θ-Al2O3 [C2/m, monoclinic], Hf_Al center, charge 0, spin 1/2, on the Al site with 6 O at a mean 1.93 Å, about Cs symmetry, nucleus: Al with 6 O at 1.81 to 1.99 Å, 3.05 Å from the atom with the most spin, mean of 2 alike by HSE (remark: the isotropic part lacks core polarization) → ²⁷Al principal hyperfine constant Aii (smallest in magnitude) 63.5 MHz, aluminum-27 A-tensor principal value ranked second by magnitude 63.9 MHz, ²⁷Al principal hyperfine constant Aii (largest in magnitude) 68.8 MHz